Simulation summary

* α-cristobalite SiO2(101) with 4.9 single silanols per nm², band of the bend of OH bonded to Si (mixed with the Si-O stretch of OH bonded to Si; one mode per cell) at the reacting site before the step O-HfCl3* + H2Se → O-HfCl2(SeH)* + HCl (earlier: HfCl4 binds at O-H and loses Cl as HCl), 1.6 nm² cell: DFT-PBEsol (remark: not checked against measurements; rough, from few k-points) infrared intensity (per cell, summed over both in-plane directions) 210 km/mol
* otherwise H-covered Si(001)-2×1, band of the symmetric Si-H stretch of SiH2 bonded to two Si (one mode per cell) at the reacting site after the step Si2H6(g) → Si2H5* + H* (at the two atoms of one dimer (bare Si and bare Si)), 2.4 nm² cell: r2SCAN+rVV10 (remark: not checked against measurements; the product may have lower forms) infrared intensity (per cell, field normal to the surface) 1.6 km/mol